Calculated properties

CaAgAsO4 (Cmcm) was studied in r²SCANh, where its computed VBM–CBM gap equals 2.84 eV.

orthorhombic Rb2AgNbSe4 (Fddd, No. 70) was studied in an optimally tuned hybrid with spin-orbit coupling, where its computed VBM–CBM gap equals 3.27 eV.

orthorhombic SmRhIn2 (Cmcm, No. 63) was studied in r2SCAN meta-GGA (remark: 4f levels left out), where its computed VBM–CBM gap equals 0.00 eV.

cubic Zr2Ru (Fd-3m, No. 227) was studied in r2SCAN meta-GGA, where its computed VBM–CBM gap equals 0.00 eV.